First-principles data

| Formula | Symmetry | System | Method | E_f [eV] |
|---|---|---|---|---|
| Al-Cu compound Al2Cu | C2/m | neutral Cu(Al) (next to 6 Al and 6 Cu), 36-atom cell, Al-rich growth conditions | MACE-MPA-0 (machine-learned potential) | -0.02 |